Crystal & Space group & Case & Method & Remark & Result \\
\hline
Sr-Sc-Ir compound SrScIr$_4$ & F$\bar{4}$3m & - & DFT-HSE06 & - & density of states within about 0.2 eV of the Fermi energy 0.683 states/eV per atom \\
copper molybdenum bromide (Cu$_2$MoBr$_6$) & R$\bar{3}$ & - & PBEsol+SOC & - & density of states within about 0.2 eV of the Fermi energy 0.495 states/eV per atom; largest local magnetic moment (spin contribution) 1.794 Bohr magnetons; magnitude of the largest atomic orbital magnetic moment 0.061 Bohr magnetons \\
ordered Mn$_2$FeGe$_{0.5}$Si$_{0.5}$ & P$\bar{4}$m2 & P = 8 GPa & DFT-PBEsol & doubtful & density of states within about 0.2 eV of the Fermi energy 0.376 states/eV per atom; spin polarization near E$_F$ 60.39 %; largest local magnetic moment (spin contribution) 2.262 Bohr magnetons \\
ordered Sr$_{0.5}$Ca$_{0.5}$AuGa & P$\bar{3}$m1 & ε_[1$\bar{1}$00] = +0.75%, uniaxial & AM05 & - & density of states within about 0.2 eV of the Fermi energy 0.555 states/eV per atom \\